First-principles data

Formula	Symmetry	Method	Elastic Debye temperature [K]
MgCdTe2	P-4m2	PBEsol	168.2